{"formula": "Y3AlO6", "sg": "Cmc21, orthorhombic", "case": "chlorine interstitial (Cl(i))", "xc": "the study of a defect (r2SCAN, against HSE06's band edges)", "defect's formation energy in mid-gap, under the growth that favours it [eV]": 3.87, "interstitial's formation energy in mid-gap, from its element [eV]": 2.67}
{"formula": "hexagonal BaAl2O4", "sg": "P63", "case": "interstitial Be", "xc": "the study of a defect (r2SCAN, against HSE06's band edges)", "defect's formation energy in mid-gap, under the growth that favours it [eV]": -0.98, "interstitial's formation energy in mid-gap, from its element [eV]": -1.33}
{"formula": "Mg2HgTe3", "sg": "Cc, monoclinic", "case": "fluorine interstitial (F(i))", "xc": "the study of a defect (r2SCAN+rVV10, against HSE06's band edges)", "defect's formation energy in mid-gap, under the growth that favours it [eV]": 0.86, "interstitial's formation energy in mid-gap, from its element [eV]": -3.97}
{"formula": "Ag2Ga2Se3S", "sg": "C2", "case": "Zn on Ag's site", "xc": "the study of a defect (r2SCAN, against HSE06's band edges)", "defect's formation energy in mid-gap, under the growth that favours it [eV]": 0.42}
{"formula": "PdP4F12", "sg": "I-43m, cubic", "case": "silver interstitial (Ag(i))", "xc": "the study of a defect (r2SCAN+rVV10, against HSE06's band edges)", "defect's formation energy in mid-gap, under the growth that favours it [eV]": 3.01, "interstitial's formation energy in mid-gap, from its element [eV]": 3.01}
{"formula": "inverse spinel Zn2SnO4", "sg": "Imma, orthorhombic", "case": "aluminum interstitial (Al(i))", "xc": "the study of a defect (r2SCAN, against HSE06's band edges)", "defect's formation energy in mid-gap, under the growth that favours it [eV]": -0.34, "interstitial's formation energy in mid-gap, from its element [eV]": -4.64}
{"formula": "Sr3Ta6Si4O26", "sg": "P-62m, hexagonal", "case": "gold interstitial (Au(i))", "xc": "the study of a defect (r2SCAN, against HSE06's band edges)", "defect's formation energy in mid-gap, under the growth that favours it [eV]": 1.81, "mid-gap cost of interstitial Au from its element [eV]": 1.81}
{"formula": "Mg2CdSe3", "sg": "Cc, monoclinic", "case": "oxygen interstitial (O(i))", "xc": "the study of a defect (r2SCAN+rVV10, against HSE06's band edges)", "defect's formation energy in mid-gap, under the growth that favours it [eV]": 2.33, "interstitial's formation energy in mid-gap, from its element [eV]": -0.85}
{"formula": "In4As3P", "sg": "Pmm2", "case": "interstitial Al", "xc": "the study of a defect (r2SCAN+rVV10, against HSE06's band edges)", "defect's formation energy in mid-gap, under the growth that favours it [eV]": 2.07, "interstitial's formation energy in mid-gap, from its element [eV]": 1.31}
{"formula": "Ca2AgTaO6", "sg": "P21/m, monoclinic", "case": "antimony substitutional on tantalum (Sb(Ta))", "xc": "the study of a defect (r2SCAN, against HSE06's band edges, with one trapped carrier's self-interaction removed)", "defect's formation energy in mid-gap, under the growth that favours it [eV]": -0.07}
{"formula": "Mg2HgSe3", "sg": "Cc, monoclinic", "case": "tin substitutional on mercury (Sn(Hg))", "xc": "the study of a defect (r2SCAN, against HSE06's band edges)", "defect's formation energy in mid-gap, under the growth that favours it [eV]": 0.44}
{"formula": "GaGeO3", "sg": "P-31m, trigonal", "case": "indium substitutional on germanium (In(Ge))", "xc": "the study of a defect (r2SCAN, against HSE06's band edges, with one trapped carrier's self-interaction removed)", "defect's formation energy in mid-gap, under the growth that favours it [eV]": 2.01}
{"formula": "Sb2AsS2", "sg": "C2/m, monoclinic", "case": "oxygen interstitial (O(i))", "xc": "the study of a defect (r2SCAN+rVV10, against HSE06's band edges)", "defect's formation energy in mid-gap, under the growth that favours it [eV]": 1.13, "interstitial's formation energy in mid-gap, from its element [eV]": -1.25}
{"formula": "anatase (TiO2)", "case": "bromine interstitial (Br(i))", "xc": "the study of a defect (r2SCAN, against HSE06's band edges)", "defect's formation energy in mid-gap, under the growth that favours it [eV]": 5.21, "interstitial's formation energy in mid-gap, from its element [eV]": 4.13}
{"formula": "SnTa2O6", "sg": "C2/c", "case": "interstitial Na", "xc": "the study of a defect (r2SCAN, against HSE06's band edges, with one trapped carrier's self-interaction removed)", "defect's formation energy in mid-gap, under the growth that favours it [eV]": 1.96, "mid-gap cost of interstitial Na from its element [eV]": -0.20}
{"formula": "BeGeN2", "sg": "Pna21", "case": "interstitial Fe", "xc": "the study of a defect (r2SCAN, against HSE06's band edges)", "defect's formation energy in mid-gap, under the growth that favours it [eV]": 6.79, "interstitial's formation energy in mid-gap, from its element [eV]": 6.69}
{"formula": "Ag3Ge5P6", "sg": "I-43m", "case": "interstitial F", "xc": "the study of a defect (r2SCAN, against HSE06's band edges)", "defect's formation energy in mid-gap, under the growth that favours it [eV]": 1.26, "interstitial's formation energy in mid-gap, from its element [eV]": -2.07}
{"formula": "ZnAlPSe", "sg": "R3m, rhombohedral", "case": "cobalt substitutional on aluminum (Co(Al))", "xc": "the study of a defect (r2SCAN, against HSE06's band edges)", "defect's formation energy in mid-gap, under the growth that favours it [eV]": 1.51}
{"formula": "MgCd3S4", "sg": "P-43m", "case": "Cu on Cd's site", "xc": "the study of a defect (r2SCAN+rVV10, against HSE06's band edges)", "defect's formation energy in mid-gap, under the growth that favours it [eV]": 0.77}
{"formula": "Ba2Y2O5", "sg": "C2/m, monoclinic", "case": "cobalt interstitial (Co(i))", "xc": "the study of a defect (r2SCAN, against HSE06's band edges)", "defect's formation energy in mid-gap, under the growth that favours it [eV]": 2.11, "interstitial's formation energy in mid-gap, from its element [eV]": 2.11}
{"formula": "Ta9VO25", "sg": "I-4, tetragonal", "case": "germanium substitutional on vanadium (Ge(V))", "xc": "the study of a defect (r2SCAN, against HSE06's band edges, with one trapped carrier's self-interaction removed)", "defect's formation energy in mid-gap, under the growth that favours it [eV]": 0.35}
{"formula": "periclase (MgO)", "case": "boron interstitial (B(i))", "xc": "the study of a defect (r2SCAN, against HSE06's band edges)", "defect's formation energy in mid-gap, under the growth that favours it [eV]": 4.56, "interstitial's formation energy in mid-gap, from its element [eV]": 4.52}
{"formula": "CuHg2AlSe4", "sg": "I-4, tetragonal", "case": "zinc interstitial (Zn(i))", "xc": "the study of a defect (r2SCAN, against HSE06's band edges)", "defect's formation energy in mid-gap, under the growth that favours it [eV]": 1.10, "interstitial's formation energy in mid-gap, from its element [eV]": -0.08}
{"formula": "wurtzite ZnS", "case": "cobalt interstitial (Co(i))", "xc": "the study of a defect (r2SCAN, against HSE06's band edges)", "defect's formation energy in mid-gap, under the growth that favours it [eV]": 2.09, "interstitial's formation energy in mid-gap, from its element [eV]": 2.09}
{"formula": "CdInPS", "sg": "R3m", "case": "V on In's site", "xc": "the study of a defect (r2SCAN+rVV10, against HSE06's band edges)", "defect's formation energy in mid-gap, under the growth that favours it [eV]": 1.35}
{"formula": "Mg3Te2Se", "sg": "Cc, monoclinic", "case": "aluminum interstitial (Al(i))", "xc": "the study of a defect (r2SCAN+rVV10, against HSE06's band edges)", "defect's formation energy in mid-gap, under the growth that favours it [eV]": 2.30, "interstitial's formation energy in mid-gap, from its element [eV]": 2.30}
{"formula": "Ga2Ti2O7", "sg": "P21/c, monoclinic", "case": "antimony substitutional on titanium (Sb(Ti))", "xc": "the study of a defect (r2SCAN, against HSE06's band edges)", "defect's formation energy in mid-gap, under the growth that favours it [eV]": 0.56}
{"formula": "HgZn3Se4", "sg": "Pmn21", "case": "C on Se's site", "xc": "the study of a defect (r2SCAN+rVV10, against HSE06's band edges)", "defect's formation energy in mid-gap, under the growth that favours it [eV]": 4.74, "defect's formation energy in mid-gap on its cheapest site, under the growth that favours it [eV]": 4.74}
{"formula": "Bi14Mo5O36", "sg": "C2", "case": "interstitial Al", "xc": "the study of a defect (r2SCAN, against HSE06's band edges, with one trapped carrier's self-interaction removed)", "defect's formation energy in mid-gap, under the growth that favours it [eV]": 1.02, "interstitial's formation energy in mid-gap, from its element [eV]": -4.04}
{"formula": "KCu2NbSe4", "sg": "Ama2, orthorhombic", "case": "zirconium substitutional on niobium (Zr(Nb))", "xc": "the study of a defect (r2SCAN+rVV10, against HSE06's band edges)", "defect's formation energy in mid-gap, under the growth that favours it [eV]": 0.61}
{"formula": "cinnabar-type HgSe", "sg": "P3221", "case": "Na on Hg's site", "xc": "the study of a defect (r2SCAN+rVV10, against HSE06's band edges, with one trapped carrier's self-interaction removed)", "defect's formation energy in mid-gap, under the growth that favours it [eV]": 0.33}
{"formula": "Sr2Al2O5", "sg": "Ima2, orthorhombic", "case": "tin substitutional on aluminum (Sn(Al))", "xc": "the study of a defect (r2SCAN, against HSE06's band edges)", "defect's formation energy in mid-gap, under the growth that favours it [eV]": -0.15}